Computed values

formula	symmetry	theory	result
Y$_4$ScAs$_5$	I4/m	r2SCAN meta-GGA	nearest-neighbour Sc–As distance 2.81 angstrom; nearest-neighbour Y–As distance 2.87 angstrom
LaZr$_3$F$_{15}$	R3m	r2SCAN meta-GGA	nearest-neighbour Zr–F distance 1.97 angstrom; nearest-neighbour La–F distance 2.39 angstrom
BaIrO$_3$	P6$_3$/mmc	r2SCAN meta-GGA	nearest-neighbour Ir–O distance 2.03 angstrom; nearest-neighbour Ba–O distance 2.88 angstrom
FeCo6	R-3m	r2SCAN meta-GGA	NN Co–Co separation 2.40 angstrom; nearest-neighbour Fe–Co distance 2.43 angstrom